Computed values

r2SCAN run on La-Rh-Zn compound LaRh4Zn8 in I4/mmm finished: states at the Fermi level per eV per atom of its element (La 5d) = 0.87, states at the Fermi level per eV per atom of its element (La 4f) = 0.048, states at the Fermi level per eV per atom of its element (Rh 4d) = 0.45, states at the Fermi level per eV per atom of its element (Zn 3d) = 0.011